Simulation summary

Q: What does harmonic transition-state theory on r2SCAN+rVV10//rev-vdW-DF2 give for Ti(CH3)F3(a) → TiF3(a) + CH3(a) at the Al-terminated Al3Ti(110) surface (remark: the same calculation in rev-vdW-DF2 missed its lab check on barriers; may include the slab's own magnetism)?
A: The log10 of the reverse rate constant in s⁻¹ at 300 °C, per site at unit coverages is 9.8.

Q: What does ωB97X-D3(BJ) give for gaseous Ru(dmae) (name: (2-dimethylaminoethoxo)ruthenium) (remark: a ground state's spin is unsure)?
A: The r(Ru-O) is 1.904 Å, the r(Ru-N) is 2.084 Å and the N–Ru–O valence angle is 87 degrees.

Q: What does harmonic transition-state theory on optB88-vdW//rev-vdW-DF2 give for the reaction TiCpCl3* + SiCl3* → TiCpCl2* + SiCl4* on Si-terminated TiSi(210) (axes b < c < a) (remark: the same calculation in rev-vdW-DF2 missed its lab check on barriers)?
A: The log10 of the forward rate constant in s⁻¹ at 200 °C, per site at unit coverages is -0.4, the log10 of the forward rate constant in s⁻¹ at 300 °C, per site at unit coverages is 2.1, the log10 of the forward rate constant in s⁻¹ at 400 °C, per site at unit coverages is 3.8 and the log10 of the reverse rate constant in s⁻¹ at 300 °C, per site at unit coverages is 13.1.

Task: estimate the DD-PBE0 on r2SCAN+rVV10 geometries result for a rutile TiO2/SnO2 (001) superlattice (3 and 1 cation planes in turn, stress-free, space group Imma) (remark: not checked against measurements).
Answer: calculated electronic band gap 3.3 eV

Task: estimate the r2SCAN on r2SCAN+rVV10 geometries result for a polar o-phase (Pca21) HfO2 (001) film with 6 layers of metal ions and vacuum on both sides (polar axis c, with 2 × (OH⁻ added on the positive face and H⁺ added on the negative face) per 26 Å² cell, faces named by its polarization as cut) (remark: not checked against measurements).
Answer: parent-crystal ΔE vs. bulk monoclinic (P21/c) 61.7 meV per cation

Q: What does DFT (r2SCAN) give for the bcc Mo Σ9 (221)[1-10] symmetrical tilt grain boundary containing Si (substitutional solute on the Mo site, 1.12 atoms nm⁻²)?
A: The min. Si-Mo interatomic distance, d_min is 2.40 Å, the Bader partial charge on the Si solute is -0.59 e and the grain boundary expansion relative to the clean boundary, measured along the boundary normal is -0.05 Å.

Task: estimate the ωB97M-V//ωB97X-D3(BJ) result for HfCl3(NH3)⁻(g) → HfCl3⁻(g) + NH3(g) (remark: not checked against measurements).
Answer: ΔE_diss(0 K) 0.63 eV

Q: What does PBE0-D3(BJ) give for gaseous Zr(OEt)4?
A: The r(Zr-O) between the central atom and the ligand is 1.926 Å, the intrinsic atomic orbital charge on the central Zr is 1.60 e and the Q_Bader of the central Zr is 2.65 e.

Task: estimate the a collision-limit estimate on r2SCAN-D4//PBE0-D3(BJ) result for the gas-phase reaction SiCl(NMe2)3 → SiCl(NMe2)2 + NMe2 (remark: not checked against measurements).
Answer: upper limit of log10 k∞ (k∞ in s⁻¹) at 200 °C -20.8, upper limit of log10 k∞ (k∞ in s⁻¹) at 300 °C -13.6 and upper limit of log10 k∞ (k∞ in s⁻¹) at 400 °C -8.6

Task: estimate the r2SCAN-D4/SMD//B3LYP-D4 result for the aqueous cleavage of the Al-O bond of [AlF2(H2O)3-OH2]⁺ by water (pure water, 3 explicit water molecules added, exchange of coordinated water with solvent) (remark: this method missed its lab check).
Answer: G(reactant complex) − G(separated reactants) at 25 °C -13.7 kJ/mol, transition-state Gibbs energy with respect to the separated reactants (Al–O scission, 25 °C) 20.0 kJ/mol and product-complex free energy at 25 °C, referenced to the free reactants -12.0 kJ/mol

Q: What does DD-RSH-CAM give for a sodium-on-aluminum substitution in ScAl7N8 in Cm (ordered alloy, Wyckoff position 2a, coordinated by 4 N at an average distance of 1.91 Å) (remark: a lower state may be missing; a charge may not be stable)?
A: The 300 K emission peak width (FWHM) for capture of a CBM electron by the -1 charge state is 0.61 eV.

Task: estimate the scalar-relativistic LDA result for an isolated neutral Ru–Ru atom pair (lowest state found, referenced to the free atoms) (remark: not checked against measurements).
Answer: interatomic potential energy U(r) at r = 0.7 Å 921.2 eV, interatomic potential energy U(r) at r = 0.8 Å 530.5 eV, interatomic potential energy U(r) at r = 0.9 Å 306.6 eV, interatomic potential energy U(r) at r = 1 Å 179.8 eV, interatomic potential energy U(r) at r = 1.1 Å 105.3 eV and interatomic potential energy U(r) at r = 1.2 Å 60.28 eV

Task: estimate the optB88-vdW//r2SCAN+rVV10 result for the reaction Si-H* + BCl3 → Si-BCl2* + HCl on H-passivated Si(110) with a single H bonded to every outermost Si atom (1.25 nm² supercell) (remark: r2SCAN+rVV10 missed its lab check on barriers).
Answer: activation energy from the adsorbed state 1.92 eV and transition-state energy relative to the separated reactants 1.54 eV

Q: What does DFT (r2SCAN) give for an O atom (bonded to 1 Ga and 3 Zn; 2.96 Å from the defect) at interstitial H (charge +1; as a hydroxyl; nearest metals In at 2.5 Å, In at 2.6 Å, Zn at 2.7 Å, In at 2.8 Å and Zn at 2.8 Å) in amorphous 1:1:2 indium-gallium-zinc oxide (remark: not checked against measurements; a learned potential made the glass; without the cell's charged background, about 0.2 eV higher per unit of positive charge; with the core hole its sign may differ)?
A: The initial-state contribution to the O 1s binding energy shift from the average over O atoms in the defect-free film is -0.40 eV and the change in the atom's initial-state O 1s binding energy on introducing the defect is 0.10 eV.

Task: estimate the a collision-limit estimate on PBE0-D3(BJ) result for the gas-phase reaction GaCpMe2 → GaCpMe + Me (remark: not checked against measurements).
Answer: upper limit of log10 k∞ (k∞ in s⁻¹) at 200 °C -14.5, upper limit of log10 k∞ (k∞ in s⁻¹) at 300 °C -8.7 and upper limit of log10 k∞ (k∞ in s⁻¹) at 400 °C -4.7

Task: estimate the DFT (r2SCAN) result for an O atom (bonded to 1 In, 1 Ga and 1 Zn; 2.80 Å from the defect) at an O vacancy holding one H (charge -1; as H on metal; the missing O was bonded to 2 Ga and 1 Zn; nearest metals Zn at 1.4 Å, Ga at 1.4 Å, Ga at 2.0 Å, Zn at 3.4 Å and Zn at 3.7 Å) in InGaZnO4 (amorphous, quench rate = 3 K/ps) (remark: such values missed their lab check; a learned potential made the glass; it may ionize in a larger cell; metals trap two of the electrons, and in HSE06 such forms are almost never as stable as charge +1).
Answer: electric quadrupole coupling constant C_Q of the O-17 nucleus 5.50 MHz and quadrupolar asymmetry parameter ηQ 0.03

Task: estimate the DFT (LDA) result for Mg-substituted polar orthorhombic Hf0.5Zr0.5O2 with Mg on 6.25% of cation sites and 3.12% of the O sites vacant to compensate it ((111)-oriented film, ε = +2% (biaxial), one Hf15Zr15Mg2O62 special quasirandom structure, monodomain, x1 along the long cell axis, x3 along P referenced to fluorite) (remark: not checked against measurements).
Answer: piezoelectric tensor element e33 -0.64 C m⁻², piezoelectric tensor element e31 -0.25 C m⁻², piezoelectric tensor element e32 -1.08 C m⁻², piezoelectric tensor element e15 0.14 C m⁻² and piezoelectric tensor element e24 0.83 C m⁻²

Task: estimate the r2SCAN+rVV10 result for wurtzite Al0.67Sc0.33N doped with Zn on 12.5% of cation sites and charge-compensated by vacancies on 4.17% of the N sites (relaxed lattice parameters and positions (zero stress), one Al26Sc16Zn6N46 SQS, no configurational averaging).
Answer: stiffened longitudinal acoustic velocity along c 7.96 km/s

Task: estimate the r2SCAN+rVV10 result for a free-standing (010) film of 6 cation layers cut from polar orthorhombic (Pca21) Hf0.5Zr0.5O2 (polar axis c, Hf and Zr in alternate planes, with 1 HCl taken up on each face per 27 Å² cell) (remark: not checked against measurements; sensitive to the arrangement of H; the k-mesh can miss a band edge).
Answer: ionization energy averaged over both surfaces 7.78 eV, electron affinity referenced to the mean vacuum level of the two surfaces 3.81 eV and calculated electronic band gap (counting any surface states) 4.0 eV

Task: estimate the harmonic transition-state theory on RPBE//rev-vdW-DF2 result for the reaction Ni(iPr-amd)2* → Ni(CH3CH(CH2)NC(CH3)NCH(CH3)CH3)(iPr-amd)* + H* on Al/Ni-terminated NiAl(110) precovered with 2.4 CH3 per nm² (1.64 nm² cell, iPr-amd: N,N'-diisopropylacetamidinate) (remark: may be too fast, as any rise to the separated fragments isn't counted; the reactant is unbound in this method, so this means little).
Answer: lg(k_fwd/s⁻¹) at 200 °C -1.1, lg(k_fwd/s⁻¹) at 300 °C 1.4 and lg(k_fwd/s⁻¹) at 400 °C 3.1

Q: What does CCSD(T)//PBE0-D3(BJ) give for the gas-phase reaction ReO3Me → ReO2Me + O (remark: not checked against measurements; a ground state's spin is unsure)?
A: The ΔH_diss(298 K) of the bond is 635.3 kJ/mol.

Task: estimate the PBE0-D3(BJ)//ωB97X-D3(BJ) result for gaseous AlMe2(CH2tBu) (name: dimethyl(neopentyl)aluminium) (remark: not checked against measurements; the ion is at best metastable).
Answer: adiabatic electron affinity 0.08 eV and anion vertical electron detachment energy (VEDE) 0.84 eV

Q: What does DFT (r2SCAN) give for interstitial H in amorphous In-Ga-Zn oxide (In:Ga:Zn = 4:1:1) (remark: a learned potential made the glass; not checked against measurements; some of its traps are shallow in r2SCAN, and may ionise in a larger cell)?
A: The standard deviation across sites of the energy of a hydroxyl next to two trapped electrons relative to the hydride in charge state -1 is 0.38 eV.

Task: estimate the scalar-relativistic r2SCAN result for an isolated pair of neutral Y and Zr atoms (lowest electronic state found, relative to the separate atoms) (remark: not checked against measurements).
Answer: interatomic potential energy U(r) at r = 0.7 Å 771.9 eV, interatomic potential energy U(r) at r = 0.8 Å 486.4 eV, interatomic potential energy U(r) at r = 0.9 Å 311.9 eV and interatomic potential energy U(r) at r = 1 Å 201.0 eV